SiTaTi (space group P4/nbm), (2,2) superlattice | rMS-RPBEl | N(E) within ~0.4 eV of EF: 0.572 states/eV per atom
EuKO2 (space group R-3m) | MS-PBEl | N(E) within ~0.4 eV of EF: 0.598 states/eV per atom | spin polarization near the Fermi level: 100 % | largest atomic spin magnetic moment: 6.065 μB
Se2Ta (space group R-3m) | LDA | N(E) within ~0.4 eV of EF: 0.497 states/eV per atom
ordered NiPdGe0.5Si0.5 (space group P4/mmm), (2,2) superlattice | mTASK | N(E) within ~0.4 eV of EF: 0.430 states/eV per atom